First-principles data

CHCHCHCHC adsorbate on Ru(0001) / r²SCAN+rVV10//rev-vdW-DF2 (remark: the same calculation in rev-vdW-DF2 missed its lab check) / energy of formation from CH<sub>4</sub>(g) and H<sub>2</sub>(g): 3.99 eV
oxygen interstitial (O_i) in low-density amorphous InGaZnO<sub>4</sub>, density 5.53 g/cc, at a site where it rests at charge 0 as a peroxide ion, with O bonded to Zn at 1.89 Å, In at 2.10 Å, and O bonded to Ga at 1.88 Å, Zn at 2.13 Å, Fermi level at the conduction band minimum, against ½O2 / DD-PBE0 (remark: a learned potential made the glass; not checked against measurements, and a related check on crystals missed; one site in one model) / formation energy in charge state 0: 1.06 eV
CNH<sub>2</sub> adsorbed on C-precovered Rh(111) with 4.0 C atoms per nm², 1.01 nm² of surface per periodic cell / r²SCAN+rVV10//rev-vdW-DF2 (remark: the same calculation in rev-vdW-DF2 missed its lab check on clean surfaces; the slab's lower magnetic state isn't used) / E<sub>form</sub> (ref. CH<sub>4</sub>(g), NH<sub>3</sub>(g), H<sub>2</sub>(g)): 0.92 eV / ΔE<sub>ads</sub> relative to the clean surface (positive = weaker adsorption): 0.25 eV
vacant O site near the boundary between non-crystalline Al<sub>2</sub>O<sub>3</sub> and non-crystalline InGaZn<sub>4</sub>O<sub>7</sub>, site with 1 Al, 2 Ga and 1 Zn neighbors in amorphous InGaZn<sub>4</sub>O<sub>7</sub>, 1.0 Å away from interface 1, electron chemical potential at the a-InGaZn<sub>4</sub>O<sub>7</sub> VBM, with respect to O<sub>2</sub> molecules / DFT-r2SCAN (remark: one site in one model; not converged with the cell's size; not checked against measurements) / defect formation energy in charge state +1: 3.50 eV / defect formation energy in charge state 0: 4.62 eV
surface-bound Al(C<sub>2</sub>H<sub>5</sub>)<sub>3</sub>Cl on aluminum-terminated θ-CuAl<sub>2</sub>(001) / r²SCAN+rVV10//rev-vdW-DF2 (remark: the same calculation in rev-vdW-DF2 missed its lab check) / ΔE<sub>f</sub> [Al(s), CH<sub>4</sub>(g), HCl(g), H<sub>2</sub>(g) reference]: 2.00 eV
an O vacancy near the interface of Si4O5N2 on Si(001), 4.7 Å into the amorphous Si4O5N2 from interface 1, at a site bonded to 2 Si, Fermi level at the VBM of Si, against O2 molecules / DFT-HSE06 (remark: one site in one model; the defect moves or rebonds away from this site; probably a metastable form; not checked against measurements) / defect formation energy in charge state +1: 6.45 eV
Mo(cyclo[CCHCHCHCH])* on Mo(321) / rev-vdW-DF2 (remark: this method missed its lab check) / ΔE<sub>f</sub> (vs. Mo(s), CH<sub>4</sub>(g), H<sub>2</sub>(g)): 4.02 eV
IrCl(CO) adsorbed on Al/Ir-terminated IrAl(110) / RPBE//rev-vdW-DF2 (remark: the same calculation in rev-vdW-DF2 missed its lab check) / E<sub>f</sub> [Ir(s)/CH<sub>4</sub>(g)/H<sub>2</sub>O(g)/HCl(g)/H<sub>2</sub>(g) references]: 1.27 eV
SiN(CH<sub>3</sub>)<sub>2</sub> on Si-terminated TiSi(210) (b < c < a setting) / r²SCAN+rVV10//rev-vdW-DF2 (remark: the same calculation in rev-vdW-DF2 missed its lab check) / E<sub>form</sub> using CH<sub>4</sub>, NH<sub>3</sub>, SiH<sub>4</sub> and H<sub>2</sub> gases as references: 1.08 eV
SiCl<sub>3</sub>/CoSi<sub>2</sub>(110) with mixed Co/Si termination / rev-vdW-DF2 (remark: this method missed its lab check) / E<sub>form</sub> (ref. HCl(g), SiH<sub>4</sub>(g), H<sub>2</sub>(g)): -3.46 eV
AlH<sub>3</sub>Cl/NiAl(110) with mixed Al/Ni termination / optB88-vdW//rev-vdW-DF2 (remark: the same calculation in rev-vdW-DF2 missed its lab check) / ΔE<sub>f</sub> (vs. Al(s), HCl(g), H<sub>2</sub>(g)): -2.44 eV
near-interfacial C_i defect in the SiO<sub>2</sub>-on-4H-SiC(11-20) structure, 4.7 Å into the amorphous SiO2 from interface 1, bonded to 2 O + 1 Si at charge +2, bonded to 1 O + 2 Si at charge -2, Fermi level at the VBM of 4H-SiC, against graphite / HISS (remark: one site in one model; includes a wider rearrangement of the stack; not checked against measurements) / defect formation energy in charge state 0: 4.82 eV
O-site F dopant in amorphous InGaZnO (In/Ga/Zn = 2/1/2), on O site, pre-defect bond distances 1.90 Å to Ga and 2.05/2.05/2.05 Å to Zn, E<sub>C</sub> − E<sub>F</sub> = 0, w.r.t. ½F<sub>2</sub> and ½O<sub>2</sub> / DD-PBE0 (remark: a learned potential made the glass; not checked against measurements; one site in one model) / formation energy in charge state +1: -0.69 eV
dititanium nitride (P4<sub>2</sub>/mnm, no. 136), neutral Vac<sub>Ti</sub> center / DFT-r2SCAN (remark: not checked against measurements) / defect formation energy with the Ti chemical potential set to bulk Ti: 3.86 eV
CH<sub>3</sub>N(C)CH<sub>3</sub>/CoAl(110) with mixed Al/Co termination / r²SCAN+rVV10//rev-vdW-DF2 (remark: the same calculation in rev-vdW-DF2 missed its lab check; the slab's lower magnetic state isn't used) / E<sub>form</sub> (ref. CH<sub>4</sub>(g), NH<sub>3</sub>(g), H<sub>2</sub>(g)): 2.26 eV
AlCp adsorbed on Al-terminated RuAl(100) / r²SCAN+rVV10//rev-vdW-DF2 (remark: the same calculation in rev-vdW-DF2 missed its lab check) / formation energy (against AlCp(g)): -0.99 eV / ΔE<sub>f</sub> (vs. Al(s), CH<sub>4</sub>(g), H<sub>2</sub>(g)): 6.76 eV
Ta((CH3)3CN)(HN(CH3)2)(N(CH3)2)2N adsorbed on N-terminated ε-TaN(10-11) / optB88-vdW//rev-vdW-DF2 (remark: the same calculation in rev-vdW-DF2 missed its lab check) / ΔE<sub>f</sub> [Ta(s), CH<sub>4</sub>(g), NH<sub>3</sub>(g), H<sub>2</sub>(g) reference]: 2.05 eV
Ta(cyclo[CCHCHCHCH]) adsorbed on Al-terminated Al3Ta(110) / RPBE//rev-vdW-DF2 (remark: the same calculation in rev-vdW-DF2 missed its lab check) / ΔE<sub>f</sub> (vs. Ta(s), CH<sub>4</sub>(g), H<sub>2</sub>(g)): 6.87 eV
CH<sub>3</sub>CH<sub>2</sub>CH<sub>2</sub>CH<sub>2</sub> adsorbate on Ir(111) / optB88-vdW//rev-vdW-DF2 (remark: the same calculation in rev-vdW-DF2 missed its lab check) / energy of formation from CH<sub>4</sub>(g) and H<sub>2</sub>(g): 1.76 eV
CHC adsorbate on the mixed molybdenum/nitrogen termination of beta-Mo<sub>2</sub>N(001) / rev-vdW-DF2 (remark: this method missed its lab check) / energy of formation from CH<sub>4</sub>(g) and H<sub>2</sub>(g): 2.06 eV
CHCHCHCCO adsorbed on Cu(111) / rev-vdW-DF2 (remark: this method missed its lab check) / E<sub>form</sub> (ref. CH<sub>4</sub>(g), H<sub>2</sub>O(g), H<sub>2</sub>(g)): 8.02 eV
O-site F dopant in amorphous InGaZnO (In/Ga/Zn = 3/2/1), O site, original bond lengths 1.84 Å (Ga), 2.08 Å (In), 2.11 Å (In), Fermi energy at the CBM, relative to ½F<sub>2</sub> and ½O<sub>2</sub> / DD-PBE0 (remark: a learned potential made the glass; not checked against measurements; one site in one model) / formation energy in charge state +1: -0.75 eV
F interstitial in amorphous In-Ga-Zn-O (In:Ga:Zn = 5:1:3), fluoride bridging three In atoms when the charge is -1, In–F bonds 2.23 Å, 2.27 Å and 2.32 Å long, E<sub>F</sub> at the conduction band bottom, F chemical potential taken from ½F<sub>2</sub> / HSE06 (relaxed in HSE06) (remark: a learned potential made the glass; not checked against measurements; one site in one model) / formation energy in charge state -1: -2.42 eV
interstitial O in amorphous Ga2O3, at a site where it rests at charge 0 as a peroxide ion, with O bonded to Ga at 1.95 Å, Ga at 2.10 Å, and O bonded to Ga at 1.93 Å, Ga at 2.01 Å, Fermi level at the conduction band minimum, against ½O2 / HISS (remark: a learned potential made the glass; not checked against measurements, and a related check on crystals missed; a single hole may be bound too weakly; one site in one model) / formation energy in charge state -1: -1.16 eV
F interstitial in amorphous In-Ga-Zn-O (In:Ga:Zn = 2:1:1), site where it relaxes to a fluoride ion in charge state -1, d(F–In) = 2.15, 2.24 Å, d(F–Zn) = 2.23 Å, E<sub>F</sub> = E<sub>CBM</sub>, μ_F = ½E(F<sub>2</sub>) / DFT-HSE06 (remark: a learned potential made the glass; not checked against measurements; one site in one model) / formation energy in charge state -1: -2.98 eV
one added water molecule (whole or as two hydroxyls) in amorphous In-Ga oxide (In:Ga = 1:5), at a site beside a void where it rests at charge 0 as two hydroxyls, with O bonded to Ga at 1.85 Å, Ga at 2.17 Å, and O bonded to Ga at 1.87 Å, Ga at 1.94 Å, Fermi level at the conduction band minimum, against water vapour / HSE06 (relaxed in HSE06) (remark: a learned potential made the glass; not checked against measurements, and a related check on crystals missed; without dispersion; one site in one model) / formation energy in charge state 0: -0.38 eV
ZrCp adsorbed on Si-terminated ZrSi2(021) (axes c < a < b) / rev-vdW-DF2 (remark: this method missed its lab check) / ΔE<sub>f</sub> (vs. Zr(s), CH<sub>4</sub>(g), H<sub>2</sub>(g)): 2.74 eV
SiH<sub>2</sub>Cl on Si-terminated HfSi(210) (b < c < a setting) / rev-vdW-DF2 (remark: this method missed its lab check) / E<sub>form</sub> (ref. SiH<sub>4</sub>(g), HCl(g), H<sub>2</sub>(g)): -2.09 eV